Calculated properties

MnFeF5 in C2 was studied in r2SCAN+U, where its formation energy equals -2.74 eV atom⁻¹. Within r2SCAN+rVV10, ErAgP2Se6 in P-31c is found to have a formation energy of -0.67 eV atom⁻¹. Li2AuO2 in I4/mmm was studied in DFT (r2SCAN), where its largest atomic magnetic moment equals 0.21 μ_B, its J_s equals 0.00 T, its absolute value of the spin polarization at E_F equals 0.0 % and its energetic preference for ferromagnetism over the lowest-lying alternative ordering equals -1 meV per magnetic atom. Within DFT (r2SCAN), USiO5 in P4/n is found to have a net magnetic moment μ of 0.00 μ_B/atom. Li3CdZn2Sb3 in Imm2 was studied in r2SCAN+rVV10, where its formation energy equals -0.43 eV atom⁻¹. Within DFT (r2SCAN), LaMn2Be2 in I4/mmm is found to have a D_calc of 5.14 g/cm³, a cohesive energy E_c of 3.50 eV atom⁻¹ and an electronic DOS g(E_F) of 0.565 per eV per atom. Within r2SCAN+rVV10, Cs6PtSeI2 in P4mm (species: Cs, start: crystal) is found to have a mass fraction released as Cs in the first step of 13.4 %. Cs2LuInBr6 in P21/c was studied in DFT (PBE), where its computed min. direct gap equals 3.33 eV. Within DFT (PBE), Ta3MoN4 in P-6m2 is found to have a net magnetic moment μ of 0.00 μ_B/atom. NaCrBr3 in Pnma was studied in HSE06+D3, where its average volume per atom equals 24.3 A^3/atom. BiIrSe in P213 was studied in r2SCAN+rVV10, where its formation energy equals -0.33 eV atom⁻¹. MgCrP2O7 in P2 was studied in r2SCAN+U, where its computed band gap E_g equals 3.43 eV.